Calculated properties

compound; space group; method; computed band-gap energy [eV]
Cs2Pd3Se4; Fmmm; G0W0 with spin-orbit coupling; 1.97